DFT results

Bi2Te2Se on PtO2 / r²SCAN+rVV10 with HSE06 band edges (remark: this method failed a lab check: barrier for holes) / valence band offset Ev(PtO2) − Ev(Bi2Te2Se): -2.255 eV
La_Si substitutional defect at the Si(001)-SiO2 interface, graded-interface model, 2D concentration of 1.69×10¹⁴ atoms per cm² / DFT-r2SCAN (remark: a nearly equal site gives another shift; energies inside the insulator are largely the cost of charging the slab; a lone dopant may differ; an idealized interface; this method failed its lab check) / energy on the substitutional site in the interior of Si relative to the main interface site: 1.75 eV / energy at the substitutional site in the sixth Si atomic layer relative to the main interface site: 1.79 eV / site energy when replacing a host atom in the third silicon atomic layer, with the main interface site taken as zero: 1.49 eV / E(Si site, 1st atomic layer of Si) − E(main interface site): 0.05 eV / interface Si-site substitution energy relative to the main interface site: 0.00 eV / energy for Si-site substitution in the SiO2 interior with respect to the main interfacial site: 2.49 eV
bilayer InSiTe3 / r²SCAN+rVV10 (remark: this method failed a lab check: work of separation) / interlayer separation energy: 0.263 J m-2
a-Ta0.7Zn0.3O1.49N0.37/GaN heterojunction / DFT-r2SCAN (remark: a learned potential made the glass) / ρ (insulator): 7.335 g/cm³ / ε_inf (insulator): 4.630
Tl (0001) deposited on rutile-type MgF2 (101) / r²SCAN+rVV10 / separation between the metal and substrate slabs: 2.76 Å
1L MoS2 on a Ta (100) electrode / r²SCAN+rVV10 with HSE06 band edges (remark: the sheet didn't stay whole; this method failed a lab check: a barrier's change between two contacts, against spectra) / ΦBn: 0.959 eV / ΦBp: 1.119 eV
S in place of Si at the interface of CoSi2(110) on Si(110), 1.59×10¹⁴ per cm² / DFT-r2SCAN (remark: the contact is strongly strained; an idealized interface; this method failed its lab check) / impurity energy at the interface relative to the Si interior: -1.45 eV / interfacial segregation energy relative to bulk CoSi2: -0.74 eV / energy to move the dopant from the silicon interior to the CoSi2 interior: -0.72 eV
GaSe (0001) [P63/mmc] on top of hexagonal MoS2 (0001) / r²SCAN+rVV10 / work of interfacial separation: 0.26 J m-2 / minimum interfacial distance: 3.52 Å / dipole-induced potential shift at the interface: -0.07 eV
Zr2Si on Si(001), with segregated S / r²SCAN with HSE06 band edges (remark: this method failed its lab check) / ΦBn: 0.29 eV / ΦBp: 0.83 eV
HfH2 on top of 4H-SiC (0001) / DFT-r2SCAN / interfacial energy: 1.91 J m-2
ZrTe (11-20) on top of SrIn2O4 (100) / r²SCAN+rVV10 (remark: this method failed a lab check: work of separation) / work of interfacial separation: 2.17 J m-2
AuCu3 on InGaP2(110) / r²SCAN with HSE06 band edges (remark: this method failed its lab check) / ΦBn: 0.94 eV / ΦBp: 0.80 eV